Compound, Space group, Case, Method, Remark, Result
Ta, Im-3m, "randomly placed Cu atoms on Ta sites, 6.0 per 100 lattice sites", PBEsol, -, mass per unit volume 16.8 g/cc; volume change relative to the perfect crystal with the same number of lattice sites (uncertainty at least 0.5 percentage points) -1.8 %
non-polar orthorhombic (Pbcn) Hf0.5Zr0.5O2 with Y on 3.12% of the cation sites and H on 1.56% of the anion sites, -, "stress-free, one quasi-random Zr16Hf15YO63H cell", r²SCAN+rVV10, -, unit-cell volume per cation site 36.61 Å^3
tetragonal rutile tin dioxide, -, "cadmium at the tin position, net spin moment: 2 μB for charge 0, 1 μB for charge -1", HSE06 + one-dimensional multiphonon theory, "the carrier changes its orbital on the way; other routes probably dominate; depends on where the coupling is taken; such values missed their lab check badly, and real capture can be far faster", "direct nonradiative multiphonon hole capture cross section at T = 300 K, initial charge state -1 7.5e-19 cm²; direct nonradiative multiphonon hole capture cross section at T = 150 K, initial charge state -1 1e-18 cm²; direct nonradiative multiphonon hole capture cross section at T = 450 K, initial charge state -1 7.1e-19 cm²; Cp (300 K, direct multiphonon capture, defect charge q = -1 before capture) 7.5e-12 cm³/s; thermal activation energy of σp near 300 K, hole capture by the defect in charge state -1 -0.01 eV"
O(2×2)/Ru(0001) surface with hcp-site O at 1/4 ML coverage, -, "Si atom (bonded to 4 Br, and to O of the surface) of intact adsorbed SiBr4, coverage 0.99 × 10¹⁴ cm⁻²", r²SCAN ΔSCF on r²SCAN+rVV10 geometries, "not checked against measurements; at best metastable, as a reacted form is lower", "shift in Si 2p3/2 core ionisation energy (binding energy plus adsorbate-free surface work function) relative to silicon attached to 4 Br in SiBr4 gas -2.27 eV; silicon 2p3/2 chemical shift (initial-state part, relative to silicon bonded to 4 Br in SiBr4 vapour, after adding the work function of the surface without adsorbates) 0.70 eV; final-state (FS) term of the Si 2p3/2 CLS (ref. Si bound to 4 Br in SiBr4 gas, adsorbate-free surface WF added) -2.97 eV"
"Sb-substituted Zn2SnO4 (P4122) (3.12% Zn-site substitution, [Sb] = 7.7×10²⁰ cm⁻³)", -, "periodically repeated neutral dopants, site with 4 O neighbors and point symmetry 2, r2SCAN lattice constants of the pristine host, no SOC", TASK on r²SCAN geometries, not checked against measurements; one dopant per cell can't show mixed charge states, free-electron-to-donor ratio n/ND 1
"hydroxylated α-cristobalite SiO2(101) (single silanols, 4.9 OH/nm²)", -, "reaction O-InMe2* + MeOH → O-InMe(OMe)* + CH4 (co-reactant's ligand exchange; following O-H* + InMe3 → O-InMe2* + CH4; the grafted In is bonded to one O and one OH of the surface), cell area 1.63 nm²", HSE06-D3(BJ)//r²SCAN+rVV10 with a CCSD(T) cluster correction, not checked against measurements, "pre-reaction adsorption energy (negative = energetically favorable) -0.86 eV; E_rxn (non-interacting reactants to non-interacting products) -0.96 eV; energy of the adsorbed products relative to the separated reactants, prior to desorption -1.08 eV; volatile by-product desorption energy 0.13 eV"
amorphous In-Zn mixed oxide with a molar In-to-Zn ratio of 1:2, -, "O atom (bonded to 2 In and 3 Zn at 2.08 to 2.29 Å), sample 7, generated by quenching, no defect introduced", r²SCAN with semicore states, such values missed their lab check; a learned potential made the glass, electric quadrupole coupling constant C_Q of the O-17 nucleus -2.57 MHz
amorphous In-Ga-Zn oxide (In:Ga:Zn = 2:1:1), -, "Ga atom (neighbours O at 1.84, 1.89 and 1.95 Å; nearest metal In at 2.97 Å; 1.75 Å from the defect) with the most spin in its sphere at an O vacancy with one H 2.0 Å away (charge 0; as H on metal; the missing O was bonded to 1 In, 1 Ga and 1 Zn; the metals nearest to the vacant site are Ga at 1.7 Å, In at 2.3 Å, Zn at 2.6 Å, Zn at 2.9 Å and Ga at 3.4 Å)", LAK on r²SCAN geometries, a learned potential made the glass; this form is never the stable one in HSE06, Ns↑ − Ns↓ in the atom's PAW sphere 0.136 electrons; p spin population ρp inside the atom's PAW sphere 0.122 electrons; l = 2 spin population in the atom's PAW augmentation sphere -0.002 electrons
bilayer of GaSe-type In2SSe (Se-In-In-S from the bottom) on GaSe-type In2SSe (S-In-In-Se from the bottom) midway between AbbA BccB and AbbA CaaC stacking, -, "site letters run upward through the stack, cations lowercase and anions uppercase", HSE06-D3(BJ) on r²SCAN+rVV10 geometries, "not checked against measurements; sensitive to the layer spacing, which this method didn't relax", stacking energy relative to AbbA BccB 25.59 meV per unit cell
short-circuited TiN(111)/ZrO2(001)/TiN(111) capacitor with a polar Pca2_1 film and Ti-terminated electrodes, -, "8 cation planes thick, rock-salt TiN strained to fit the film, abrupt single-domain model, polarization counted from cubic fluorite, with 1/2 H added for each outermost cation at its top interface, polarized toward the top interface, planes counted from the interface that the polarization points away from", r²SCAN+rVV10, not checked against measurements, average cation charge from Bader analysis in cation layer 1 2.22 e; average cation charge from Bader analysis in cation layer 2 2.67 e; average cation charge from Bader analysis in cation layer 3 2.68 e; average cation charge from Bader analysis in cation layer 4 2.68 e; average cation charge from Bader analysis in cation layer 5 2.68 e; average cation charge from Bader analysis in cation layer 6 2.65 e
Ge (Fd-3m) with Cd on 1.56% of the Ge sites (6.8×10²⁰ cm⁻³), -, "periodic array of neutral dopants, at the undoped r2SCAN lattice, no spin-orbit coupling, conduction band edge taken at L", HSE06 on r²SCAN geometries, not checked against measurements, free-hole count per dopant 2
MgZnSe2, "P-4m2, #115", "yttrium at the zinc position, alloy with an ordered atomic arrangement", HSE06 + a hydrogenic model with r²SCAN's band mass, the host's gap may be too narrow; this method missed its lab check, (+/0) defect level above the top of the valence band 2.90 eV; (+/0) defect level below the bottom of the conduction band 0.04 eV
clean Mo(110) surface, -, "band of the umbrella of CH3 bonded to three Mo (mixed with the antisymmetric deformation of CH3 bonded to three Mo; one mode per cell) at the reacting site after the step GaMe3 → GaMe2* + Me*, 1.1 nm² surface cell", PBEsol, such values missed their lab check in r2SCAN+rVV10; the product may have lower forms, harmonic wavenumber 1174 1/cm
gallium antimonide, "F-43m, #216", fully relaxed (001)[110] shear deformation, HSE06 on r²SCAN geometries, the same calculation in r2SCAN missed its lab check, ideal shear strength τ_max (estimated at the strain where the r2SCAN stress peaks) 8.79 GPa
polar Pca2₁ orthorhombic Hf0.5Zr0.5O2, -, "-2% biaxial strain relative to the polar phase's (011) plane, lowest-energy orientation for this phase, one Hf16Zr16O64 SQS cell", r2SCAN, not checked against measurements, calculated electronic band gap 4.56 eV
amorphous HfO2 film on amorphous In2O3, -, Hf atom (bonded to 5 O at 1.90 to 2.17 Å; 3.1 Å from the defect's centre; 2.3 Å into the amorphous HfO2 from the interface) at an O vacancy with 2 La in place of 2 Hf beside it (charge 0; 1.6 Å into the amorphous HfO2 from the interface) in a stack, r²SCAN ΔSCF on HSE06 geometries, atoms' shifts narrowly missed their lab check; one small model of the interface; includes a wider rearrangement of the stack; the frozen core made Hf's shifts 21% too large in test molecules, "Hf 4f core-electron binding energy shift (ΔCEBE), zeroed at the interior average of the amorphous HfO2 film without the defect -0.24 eV"